First-principles data

1. Ge4SeS3 [P-1], antimony atom occupying a germanium lattice site (Sb(Ge)), an ordered alloy, on the 2i site with 3 S neighbours at a mean 2.44 Å: r2SCAN+rVV10 Sb–S nearest-neighbour bond length for charge -1 2.56 Å, off-center displacement of Sb (charge state -1) 0.74 Å
2. Zn4SeS3 [P-43m], antimony atom occupying a zinc lattice site (Sb(Zn)), an ordered alloy: r²SCAN Sb–S nearest-neighbour bond length for charge +2 2.53 Å, off-center displacement of Sb (charge state +2) 0.03 Å, Sb–S nearest-neighbour bond length for charge -1 2.66 Å, off-center displacement of Sb (charge state -1) 0.76 Å